Computed values

We ran WC on the (10-10) surface plane of Mg3Y3Au2Cu (P-62m) (6.5 Å thick film) and found that its theoretical band gap is 0.00 eV.

We ran GGA-PBEsol on the (100) surface plane of SrPdSb (I41md) (4.5 Å thick film) and found that its work function is 3.14 eV.

We ran vdW-DF2 on a neutral Se monovacancy (V_Se) (site 7 of 9) in Ta2Se9 (P-1) (44-atom supercell, Ta-rich conditions) (remark: doubtful: it includes the strain energy of another functional's geometry) and found that its defect formation energy is -0.28 eV.

When the (10-10) surface of Y3AuAl3Si2 (P-62m) (6.0 Å film) is calculated with DFT-LDA, the density of states within about 0.2 eV of the Fermi level is 0.313 states/eV per atom.

When W3MoSe6Te2 (Cm) is calculated with r2SCAN+rVV10, the theoretical widest gap near the Fermi level is 0.905 eV and the theoretical gap between filled and empty levels is 0.905 eV.

We ran rev-vdW-DF2 on Hf2PtSe4S2 (Cm) and found that its volume is 22.9 Å³ per atom.

We ran PBEsol+DMFT on the (11-20) surface of RuRh2Co (R-3m) (4.0 Å film) and found that its largest lasting moment of a d shell in the paramagnet is 1.318 μB, its largest instantaneous moment of a d shell is 1.824 μB and its mass enhancement of the quasiparticles is 2.285.

When Sn substituting for Ge (Sn_Ge) (site 1 of 5) in VMo3Ge5Si3 (Pm) (1 out of 10) is calculated with rev-vdW-DF2, the density of states within about 0.4 eV of the Fermi level is 0.283 states/eV per atom.